First-principles data

formula & space group & system & functional & remark & result \\
\hline
Ba$_{4}$Zn$_{2}$O & P4/nmm & - & r2SCAN & - & incompressibility 23 GPa \\
Na$_{22}$Ge$_{8}$Se$_{7}$ & P$\bar{3}$ & - & HSE06 & - & calculated E$_{g}$^dir 1.82 eV; calculated E$_{g}$^SOC 1.81 eV \\
Al(NH3)PO4 & P3 & (10-11) surface & r2SCAN+rVV10 & may be polar & surface energy γ 1.10 J/m² \\
Ti7WC8 & Fm-3m & (100) surface, slab: large & RPBE & - & RPBE adsorption energy of H -0.23 eV \\
Na$_{4}$NbAlAs$_{4}$ & I222 & - & r2SCAN & - & atomic volume 24.9 Å^3/atom \\
Zr$_{2}$TiN & Immm & - & r2SCAN & - & rigidity modulus 78 GPa; E-modulus 199 GPa \\
CsRbSn$_{2}$I$_{6}$ & Pmc2$_{1}$ & - & r2SCAN+rVV10 & - & atomic volume 44.3 Å^3/atom \\
Ba$_{7}$V$_{4}$O$_{17}$ & R$\bar{3}$m & - & r2SCAN & - & density 4.69 g cm⁻³; energy relative to competing phases 85 meV per atom; E$_{coh}$ per atom 5.93 eV/atom \\